Formula & Case & Theory & Remark & Result \\
\hline
surface reaction CH3N(CH2)CH3_ads → CH3N(CH2)CH2_ads + H_ads on RhAl(110), Al/Rh termination & - & r²SCAN+rVV10//rev-vdW-DF2 & the same calculation in rev-vdW-DF2 missed its lab check & ETS − EIS, with the adsorbed reactant as initial state 0.70 eV \\
reaction Ru(tmm)(CO)3* → Ru(CH2C(CH)CH2)(CO)3* + H* on Ru(10-11) & tmm: trimethylenemethane & RPBE//rev-vdW-DF2 & - & ETS − EIS, with the adsorbed reactant as initial state 0.63 eV; transition-state energy referenced to the vapour-phase reactant -1.07 eV \\
reaction Rh(C2H4)2(Cp)* → Rh(cyclo[CCHCHCHCH])(C2H4)2* + H* on Rh(211) precovered with 15.7 H per nm² & simulation cell of 1.78 nm² in the surface plane & rev-vdW-DF2 & this method missed its lab check on clean surfaces' barriers & ETS − EIS, with the adsorbed reactant as initial state 0.46 eV \\
elementary step Mo(NO)* + * → Mo* + NO* on Mo(321) & - & r²SCAN+rVV10//rev-vdW-DF2 & the same calculation in rev-vdW-DF2 missed its lab check; a ligand is bound by another atom than usual & ETS − EIS, with the adsorbed reactant as initial state 0.61 eV \\
AlH2(N(CH3)2)(ads) → AlH(N(CH3)2)(ads) + H(ads) on NiAl(110) (Al/Ni-terminated) & - & optB88-vdW//rev-vdW-DF2 & the same calculation in rev-vdW-DF2 missed its lab check & ETS − EIS, with the adsorbed reactant as initial state 0.17 eV; transition-state energy referenced to the vapour-phase reactant -2.18 eV \\
reaction Mo((CH3)3CN)2* → Mo((CH3)3CN)* + (CH3)3CN* on Si-terminated hexagonal MoSi2(10-11) & - & rev-vdW-DF2 & this method missed its lab check & ETS − EIS, with the adsorbed reactant as initial state 0.63 eV \\
splitting of chemisorbed Si2Cl6 into adsorbed SiCl2SiCl3 and a chlorine adatom on Si-terminated Mo3Si(110) & - & rev-vdW-DF2 & this method missed its lab check; DFT didn't follow the whole path & ETS − EIS, with the adsorbed reactant as initial state 0.02 eV; transition-state energy referenced to the vapour-phase reactant -0.63 eV \\
CHCC(a) → CH(a) + C2(a) at the Si-terminated NbSi2(10-12) surface & - & rev-vdW-DF2 & this method missed its lab check; the surface itself rearranges & ETS − EIS, with the adsorbed reactant as initial state 1.38 eV \\
reaction Ir(CH2CHCCH2)(Cp)* → Ir(Cp)* + CH2CHCCH2* on Ir(211) & - & r²SCAN+rVV10//rev-vdW-DF2 & the same calculation in rev-vdW-DF2 missed its lab check & ETS − EIS, with the adsorbed reactant as initial state 0.44 eV \\
decomposition of surface-bound WO2F to surface-bound WO2 and fluorine adatom on W(110) & - & RPBE//rev-vdW-DF2 & - & ETS − EIS, with the adsorbed reactant as initial state 1.36 eV \\
splitting of chemisorbed CH3CCH into adsorbed CH2CCH and a hydrogen adatom on Al-terminated RuAl(100) & - & optB88-vdW//rev-vdW-DF2 & the same calculation in rev-vdW-DF2 missed its lab check; the program warned about an electronic state & ETS − EIS, with the adsorbed reactant as initial state 1.52 eV \\
WO(OH)Cl2* → WO2Cl2* + H* on the Si-terminated tetragonal WSi2(112) surface & - & rev-vdW-DF2 & this method missed its lab check; the surface itself rearranges & ETS − EIS, with the adsorbed reactant as initial state 0.75 eV \\
decomposition of Ir(CO)* to Ir* + CO* over silicon-terminated IrSi(011) (indexed with b < a < c) & - & RPBE//rev-vdW-DF2 & - & ETS − EIS, with the adsorbed reactant as initial state 1.63 eV \\
the reaction AlClI2* → AlClI* + I* on Al-terminated Al3Ta(110) & - & r²SCAN+rVV10//rev-vdW-DF2 & the same calculation in rev-vdW-DF2 missed its lab check & ETS − EIS, with the adsorbed reactant as initial state 0.44 eV; transition-state energy referenced to the vapour-phase reactant -2.24 eV \\
splitting of chemisorbed SiHCH2CHCH2 into adsorbed SiCH2CHCH2 and a hydrogen adatom on Si-terminated NiSi2(111) & - & r²SCAN+rVV10//rev-vdW-DF2 & the same calculation in rev-vdW-DF2 missed its lab check & ETS − EIS, with the adsorbed reactant as initial state 0.88 eV \\
reaction TaH3(Cp)* → TaH3* + (Cp)* on N-terminated ε-TaN(10-11) & - & r²SCAN+rVV10//rev-vdW-DF2 & the same calculation in rev-vdW-DF2 missed its lab check; a much lower path may exist; DFT didn't follow the whole path & ETS − EIS, with the adsorbed reactant as initial state 1.91 eV \\
CH3NC* → CH3N* + C* on the Si-terminated C49-TiSi2(021) surface (a < c < b) & - & optB88-vdW//rev-vdW-DF2 & the same calculation in rev-vdW-DF2 missed its lab check & ETS − EIS, with the adsorbed reactant as initial state 0.74 eV \\
decomposition of surface-bound AlH3I to surface-bound AlH2I and hydrogen adatom on Cu(111) & - & r²SCAN+rVV10//rev-vdW-DF2 & the same calculation in rev-vdW-DF2 missed its lab check; a bond is so stretched that an adsorbate may be little more than its pieces; the path may not begin at the reactant's pose; the saddle is mainly another motion than the bond's breaking & ETS − EIS, with the adsorbed reactant as initial state 0.04 eV \\
surface reaction CH3CHNCH3_ads → CH3CNCH3_ads + H_ads on IrAl(110), Al/Ir termination & - & optB88-vdW//rev-vdW-DF2 & the same calculation in rev-vdW-DF2 missed its lab check & ETS − EIS, with the adsorbed reactant as initial state 0.60 eV; transition-state energy referenced to the vapour-phase reactant -0.84 eV \\
the reaction Ti(N(CH3)2)(NH2)* → Ti(N(CH3)2)(NH)* + H* on N/Ti-terminated TiN(100) & - & rev-vdW-DF2 & this method missed its lab check; the barrier may be too low, as DFT didn't follow the whole path & ETS − EIS, with the adsorbed reactant as initial state 0.80 eV \\
decomposition of adsorbed SiClI to adsorbed SiCl and adsorbed I on silicon-terminated TiSi(210) (indexed with b < c < a) & - & RPBE//rev-vdW-DF2 & - & ETS − EIS, with the adsorbed reactant as initial state 0.15 eV \\
splitting of chemisorbed CHNH into adsorbed HCN and a hydrogen adatom on Si-terminated TaSi2(10-12) & - & r²SCAN+rVV10//rev-vdW-DF2 & the same calculation in rev-vdW-DF2 missed its lab check; the surface itself rearranges & ETS − EIS, with the adsorbed reactant as initial state 1.16 eV \\
splitting of chemisorbed Ni(PF3) into a nickel adatom and adsorbed PF3 on NiSi(111) with a mixed nickel/silicon termination & - & optB88-vdW//rev-vdW-DF2 & the same calculation in rev-vdW-DF2 missed its lab check & ETS − EIS, with the adsorbed reactant as initial state 0.95 eV \\
CCN(ads) → CN(ads) + C(ads) on mixed-terminated (Co/Si) CoSi(100) & - & optB88-vdW//rev-vdW-DF2 & the same calculation in rev-vdW-DF2 missed its lab check & ETS − EIS, with the adsorbed reactant as initial state 1.67 eV \\
reaction chain-C6* → CCCC* + C2* on Al-terminated γ-TiAl(110) & chain-C6: a chain of bare carbon atoms & optB88-vdW//rev-vdW-DF2 & the same calculation in rev-vdW-DF2 missed its lab check & ETS − EIS, with the adsorbed reactant as initial state 0.98 eV \\
reaction SiHN(CH3)2* → SiN(CH3)2* + H* on Si-terminated ZrSi2(021) (axes c < a < b) & - & optB88-vdW//rev-vdW-DF2 & the same calculation in rev-vdW-DF2 missed its lab check & ETS − EIS, with the adsorbed reactant as initial state 0.30 eV \\
the reaction MoO2NBr* → MoO2N* + Br* on Mo/N-terminated β-Mo2N(001) & - & RPBE//rev-vdW-DF2 & - & ETS − EIS, with the adsorbed reactant as initial state 0.03 eV \\
Al(CH3)I2(a) → AlI2(a) + CH3(a) at the Al-terminated Al3Ti(110) surface & - & optB88-vdW//rev-vdW-DF2 & the same calculation in rev-vdW-DF2 missed its lab check & ETS − EIS, with the adsorbed reactant as initial state 0.32 eV; transition-state energy referenced to the vapour-phase reactant -1.67 eV \\
reaction Al(Me-amd)I* → Al(Me-amd)* + I* on Al-terminated θ-CuAl2(001) & Me-amd: N,N'-dimethylacetamidinate & rev-vdW-DF2 & this method missed its lab check & ETS − EIS, with the adsorbed reactant as initial state 0.46 eV \\
decomposition of surface-bound CH3CHCH2 to surface-bound CH3CHCH and hydrogen adatom on Ni(111) & - & optB88-vdW//rev-vdW-DF2 & the same calculation in rev-vdW-DF2 missed its lab check & ETS − EIS, with the adsorbed reactant as initial state 0.61 eV; transition-state energy referenced to the vapour-phase reactant -0.43 eV \\